First-principles data

Q: What does HSE give for tetragonal BaK2SnTe4 in I-42m?
A: The calculated E<sub>g</sub> is 1.6 eV.

Q: What does GGA-PBE give for TaYC<sub>2</sub> in R-3m?
A: The E<sub>f</sub> is -0.5 eV atom⁻¹.

Q: What does r2SCAN+rVV10 give for BiNa<sub>4</sub>KO<sub>5</sub> in C2/m?
A: The density is 4.19 g/cm^3, the signed distance to the hull of all other phases (positive above) is 33 meV per atom and the E<sub>coh</sub> is 3.51 eV atom⁻¹.

Q: What does HSEsol give for Cs<sub>3</sub>Se<sub>2</sub>Cl in P-62m?
A: The calculated minimum direct energy gap is 1.98 eV, the density is 3.75 g/cm^3 and the signed distance to the hull of all other phases (positive above) is 60 meV per atom.